DFT results

4H-ZnS (space group P6_3mc), zirconium-on-zinc substitution (site 2 of 2), 1 of 16 replaced
functional: PBEsol+SOC
remark: doubtful: the moment doesn't fit the electron count, so bands are partly filled on this k-mesh
total magnetic moment per cell: 1.893 μ_B
max. atomic spin moment ms: 1.006 μ_B
maximum absolute local orbital moment: 0.068 μ_B

anorpiment (As2S3) (space group P-1), bromine-on-sulfur substitution (site 5 of 6), 1 of 24 replaced
functional: r²SCAN+D3(BJ)-ATM
remark: doubtful: it includes the strain energy of another functional's geometry
substitutional energy: 0.44 eV

In3AsS3 (010) surface (space group Cm), t_film = 8.1 Å
functional: LDA
E_vac − E_VBM: 6.08 eV

Zr2SbP (11-20) surface (space group P6_3/mmc), t_film = 3.8 Å
functional: PBEsol
density of states within about 0.2 eV of the Fermi energy: 0.531 states/eV per atom

Mg4PdBi, thin film exposing the (001) face, film thickness ~10 Å, plane indexed on the ordered lattice
functional: r2SCAN
density of states within about 0.2 eV of the Fermi energy: 0.301 states/eV per atom

Zr6C2N (001) surface (space group P4_2/mnm), t_film = 10.0 Å
functional: HSE06
work function: 3.07 eV

Al2B6N5P3 (space group P3m1)
functional: LDA
remark: doubtful: it includes the strain energy of another functional's geometry
E_form: -0.71 eV/atom

Ti4WRh3 (space group P4/mmm)
functional: PBEsol
cell volume per atom: 14.7 A^3/atom

Cr3Si-type Mo3Sn, beryllium-on-tin substitution, 1 of 8 replaced
functional: HSE12s
density of states within about 0.4 eV of the Fermi energy: 0.443 states/eV per atom

FePTe (001) surface (space group P2_1/c), t_film = 8.2 Å
functional: LDA
remark: doubtful: it includes the strain energy of another functional's geometry
surface energy: 1.34 J/m2

Ca2Mg3Ag (space group P6_3/mmc)
functional: HSE06
remark: doubtful: it includes the strain energy of another functional's geometry
E_form: -0.17 eV/atom

Ca5Au4Ge (space group P4/mmm), (110) surface, 5.0 Å film
functional: r²SCAN+SOC
remark: doubtful
density of states within about 0.2 eV of the Fermi energy: 0.517 states/eV per atom

Hf3ZrSe8 (space group P1)
functional: PET-OMAD-S (machine-learned potential)
cell volume per atom: 22.2 A^3/atom

MgPdF4 (space group Cmmm), (010) surface, 10.0 Å film
functional: HSE06
calculated electronic band gap: 0.00 eV

SrPt2ZnGe (100) surface (space group I-4m2), t_film = 8.7 Å
functional: HSE06
calculated electronic band gap: 0.00 eV

Ti4InBiN2 (11-20) surface (space group P-6m2), t_film = 4.8 Å
functional: r2SCAN
calculated electronic band gap: 0.00 eV

AcOH (space group F-43m), (110) surface, 4.1 Å film
functional: HSE06
E_vac − E_VBM: 4.88 eV

Mn2FeGa (space group F-43m)
functional: PBEsol
remark: doubtful; without LO-TO splitting
highest-frequency Γ mode without LO–TO splitting: 279 1/cm

GeS2O8 (space group C2/m), nitrogen-on-oxygen substitution (site 2 of 3), 1 of 24 replaced
functional: HSE06+D3(BJ)
calculated largest spacing between adjacent energy levels near the Fermi level: 2.867 eV
calculated HOMO-LUMO gap: 2.867 eV
total magnetic moment per cell: 1 μ_B
max. atomic spin moment ms: 0.522 μ_B

La3YNi8 (space group Cm)
functional: BEEF-vdW
density of states within about 0.4 eV of the Fermi energy: 0.663 states/eV per atom

LiCaAs, thin film exposing the (001) face, ~8 Å thick, outermost Ca replaced by Cd
functional: HSE06
calculated electronic band gap: 1.54 eV

MnFeAs (space group F-43m), zinc-on-manganese substitution, 1 of 8 replaced
functional: r2SCAN
remark: doubtful
substitutional energy: 0.30 eV

Sc6Sb5Se (space group C2/m), neutral oxygen interstitial, supercell size: 36 atoms, reference: pure elements
functional: HSE06
remark: doubtful: it includes the strain energy of another functional's geometry
formation energy: -2.55 eV

Cd3HgZn2S6 (space group P3m1), aluminum-on-cadmium substitution (site 1 of 3), 1 of 12 replaced
functional: PBEsol
substitutional energy: -0.19 eV